When a Sb-on-Al substitution (SbAl) in rhombohedral LaAlO3 (R-3c) (in its lowest form at each charge) is calculated with DD-r2SCAN (remark: rough, as the host's stress is far from linear; not checked against measurements), the algebraically smallest eigenvalue of Pij, the elastic dipole tensor, in the +2 charge state with EF at the valence-band edge (positive if the crystal expands) is 14.1 eV, the median eigenvalue of Pij for q = +2 and EF = Ev (positive = lattice expansion) is 15.3 eV and the highest elastic dipole principal value for the defect with charge +2, Fermi level at the top of the valence band (expansion positive) is 15.3 eV. We ran HSE06 on r2SCAN geometries on an In atom (bonded to 6 O at 2.10 to 2.20 Å) in amorphous oxide with a metal composition of In:Ga:Zn = 4:1:1 (defect-free, quenched sample 5) (remark: such values missed their lab check, which had only other elements; a learned potential made the glass) and found that its ¹¹⁵In quadrupolar coupling constant C_Q is 121 MHz. We ran harmonic transition-state theory on r2SCAN+rVV10//rev-vdW-DF2 on the surface reaction SiH3Cl_ad → SiH3_ad + Cl_ad on Si-terminated Mo3Si(110) in the presence of 7.4 coadsorbed Br per nm² (1.35 nm² cell) (remark: the same calculation in rev-vdW-DF2 missed its lab check on clean surfaces' barriers; the layer rearranges into a higher form than its reference, and a lower one may exist; an adsorbed state may be short-lived) and found that its log₁₀(k_−1/s⁻¹), reverse step, per site with θ = 1 for each reacting adsorbate, T = 300 °C is 11.3. When interstitial O near the interface of Al2O3 on cation-terminated In0.5Ga0.5As(001) (0.7 Å into the In0.5Ga0.5As from interface 2, the lower cation-terminated (001) face of In0.5Ga0.5As against Al2O3, bonded to 1 Al + 1 Ga + 1 In at charge 0, bonded to 1 Al + 1 Ga at charge -2) is calculated with r2SCAN (remark: one site in one model; shallow levels aren't counted; the defect moves or rebonds away from this site), the stable charge from the valence band maximum to the conduction band minimum of In0.5Ga0.5As is 0.00 e. When a free-standing (010) film of 6 cation layers cut from non-polar orthorhombic (Pbcn) ZrO2 (indexed on a 5.0 × 5.6 × 5.2 Å cell, with 1 H2O taken up on each face per 26 Å² cell) is calculated with LDA on r2SCAN+rVV10 geometries (remark: not checked against measurements; the Pbcn crystal isn't quite a minimum; it may have no barrier to the lower form; only metastable), the formation energy relative to monoclinic P21/c bulk and gas-phase H2O at 0 K is 352.4 meV per cation. When gaseous MoC4F6O4, the monomer of Mo2(O2CCF3)4 (from the crystal with space group P-1, 1 formula unit per primitive cell) is calculated with rev-vdW-DF2, the lowest harmonic frequency is 11 cm⁻¹. We ran harmonic transition-state theory on rev-vdW-DF2 on BH3* → BH2* + H* on acac-precovered Ir(111) (3.1 acac/nm²) (1.61 nm² cell, acac: acetylacetonate) (remark: this method missed its lab check on clean surfaces' barriers; an adsorbed state may be short-lived; the layer has a lower arrangement that the search missed; the search may have missed a lower arrangement of the layer; no saddle was found on the path; further bonds break past the saddle) and found that its base-10 logarithm of the forward reaction rate constant in s⁻¹ at 200 °C is 10.1, its base-10 logarithm of the forward reaction rate constant in s⁻¹ at 300 °C is 10.8 and its base-10 logarithm of the forward reaction rate constant in s⁻¹ at 400 °C is 11.2. We ran HSE06 on r2SCAN geometries on AlAs (F-43m) (in shear on (110) along [001], other stresses relaxed) (remark: on a coarse k-mesh that may miss the band edges) and found that its Eg at σ_max(r2SCAN) is 0.00 eV. We ran HSE06 on an O vacancy near the interface of a SiO2 layer on the polar faces of Al0.25Ga0.75N (1.4 Å into the amorphous SiO2 from interface 1, the metal face, (0001), of Al0.25Ga0.75N against SiO2, at a site bonded to 1 Ga + 2 Si) (remark: one site in one model; a metastable level; includes a wider rearrangement of the stack; the carrier is trapped on other atoms nearby; not converged with the cell's size; this method missed its lab check) and found that its (+1/0) charge transition level above the a-SiO2 VBM is 3.80 eV and its EC − Et (+1/0, a-SiO2) is 3.67 eV. When a single C atom adsorbed on monolayer WS2 is calculated with PBEsol (remark: the same calculation in r2SCAN+rVV10 missed its lab check on barriers; assumes that the spin changes freely along the path), the minimum activation energy for surface diffusion by hopping is 0.318 eV. When the HF-mediated cleavage of the Si–N bond in the Si-rich SiN_x cluster Si(SiH3)3–NHSiH3 in aqueous solution (3 further explicit waters, etchant at 1 mol/L, associative path) is calculated with PBE0-D3(BJ)/SMD//B3LYP-D4 (remark: this method missed its lab check; the change with temperature is unreliable; ωB97M-V's Si-N barriers are far below those from measured etch rates), the log10 of the reaction rate per bond in 1/s from the Eyring equation at 80 °C with 1 M etchant is 2.1. We ran r2SCAN+rVV10 on α-In2Se3-type monolayer AlInS3 (S-Al-S-In-S, bottom to top) (the polar form is the one with its fourfold metal below, in a form with sixfold metals and the middle anion off-centre, on its own relaxed lattice) (remark: not checked against measurements) and found that its relative energy with respect to the polar structure is 175.42 meV per 5-atom cell.